Simulation summary

| compound | symmetry | system | theory | remark | result |
|---|---|---|---|---|---|
| InGa$_{2}$AlSe$_{6}$ | R3 | under biaxial strain of +1.6% in the (0001) plane | DFT (PBEsol) | - | unit cell dimension a 6.678 Å; c 17.46 Å; density 5.577 g cm⁻³; average nearest-neighbor distance ⟨d$_{NN}$⟩ 2.573 Å; shortest Se nearest-neighbour distance 2.551 Å; largest Se–ligand distance in the first coordination shell 2.814 Å |
| W$_{2}$SSe$_{3}$ | P3m1 | +1.5% biaxial (0001) strain at constant perpendicular cell length | PBE+D3(BJ) | - | lowest Γ-point phonon frequency excluding acoustic modes (imaginary reported as negative) 24.80 cm^-1 |
| CuSn | P4/mmm | - | DFT (PBE) | without LO-TO splitting | ω$_{max}$(Γ) 105 cm^-1 |
| K$_{4}$CuP$_{2}$ | R$\bar{3}$m | with the lattice vectors of K$_{4}$CdP$_{2}$ | DFT (PBEsol) | - | average nearest-neighbor distance ⟨d$_{NN}$⟩ 2.875 Å; Cu-site bond length averaged over the 2 nearest neighbours 2.165 Å |